First-principles data

C8H24AuIP2 (space group No. 63), 197Au Mössbauer resonance; r²SCAN+rVV10; Au quadrupole splitting 7.76 mm/s; electric field gradient (EFG) V_zz at gold nuclei 73.1 ×10²¹ V/m²; Au quadrupolar asymmetry parameter η_Q 0.06
intermetallic Sc5Ru4Ir (space group No. 123), 193Ir Mössbauer resonance; r2SCAN; Ir quadrupole splitting -0.30 mm/s; electric field gradient (EFG) V_zz at iridium nuclei -1.96 ×10²¹ V/m²; Ir quadrupolar asymmetry parameter η_Q 0.00
intermetallic Pd3Au2Sn2 (space group No. 166), 197Au Mössbauer resonance; r2SCAN; Au quadrupole splitting -1.11 mm/s; electric field gradient (EFG) V_zz at gold nuclei -10.5 ×10²¹ V/m²; Au quadrupolar asymmetry parameter η_Q 0.00
intermetallic YPd3Au4 (space group No. 139), 197Au Mössbauer resonance; r2SCAN; Au quadrupole splitting -0.83 mm/s; electric field gradient (EFG) V_zz at gold nuclei -7.81 ×10²¹ V/m²; Au quadrupolar asymmetry parameter η_Q 0.03
intermetallic Cu2Ag2AuZn2 (space group No. 12), 197Au Mössbauer resonance; r2SCAN; Au quadrupole splitting 1.00 mm/s; electric field gradient (EFG) V_zz at gold nuclei 8.45 ×10²¹ V/m²; Au quadrupolar asymmetry parameter η_Q 0.84
intermetallic SrAuGa (space group No. 194), 197Au Mössbauer resonance; r2SCAN; Au quadrupole splitting 3.40 mm/s; electric field gradient (EFG) V_zz at gold nuclei 32.1 ×10²¹ V/m²; Au quadrupolar asymmetry parameter η_Q 0.00
intermetallic CaAuInGa (space group No. 12), 197Au Mössbauer resonance; r2SCAN; Au quadrupole splitting -1.01 mm/s; electric field gradient (EFG) V_zz at gold nuclei -8.33 ×10²¹ V/m²; Au quadrupolar asymmetry parameter η_Q 0.94
intermetallic Ag3AuZn (space group No. 12), 197Au Mössbauer resonance; r2SCAN; Au quadrupole splitting -0.70 mm/s; electric field gradient (EFG) V_zz at gold nuclei -5.92 ×10²¹ V/m²; Au quadrupolar asymmetry parameter η_Q 0.87
Na3AuO3 (sodium gold oxide) (space group No. 136), 197Au Mössbauer resonance; r2SCAN; Au quadrupole splitting 2.34 mm/s; electric field gradient (EFG) V_zz at gold nuclei 21.7 ×10²¹ V/m²; Au quadrupolar asymmetry parameter η_Q 0.29
KAuO2 (potassium gold oxide) (space group No. 47), 197Au Mössbauer resonance; r2SCAN; Au quadrupole splitting -1.19 mm/s; electric field gradient (EFG) V_zz at gold nuclei -11.2 ×10²¹ V/m²; Au quadrupolar asymmetry parameter η_Q 0.06
LaIrSiN (space group P4/nmm), 193Ir Mössbauer spectrum; r2SCAN; Ir quadrupole splitting 1.86 mm/s; electric field gradient (EFG) V_zz at iridium nuclei 12.1 ×10²¹ V/m²; Ir quadrupolar asymmetry parameter η_Q 0.00
TaIr (space group P21/m), 193Ir Mössbauer spectrum; r2SCAN; Ir quadrupole splitting 0.87 mm/s; electric field gradient (EFG) V_zz at iridium nuclei 5.64 ×10²¹ V/m²; Ir quadrupolar asymmetry parameter η_Q 0.14